Crystal	Case	Theory	Remark	Effective two-electron correlation energy (U_eff) [eV]
one N atom replacing one O atom in a-InGaZnO4 at a reduced density of 4.75 g/cm³	at an O site originally bonded to Ga at 1.86 Å, Ga at 1.89 Å, In at 2.23 Å	r2SCAN meta-GGA	a learned potential made the glass; not checked against measurements, and a related check on crystals missed; a single hole may be bound too weakly; one site in one model; includes a lasting rearrangement of the glass	-0.30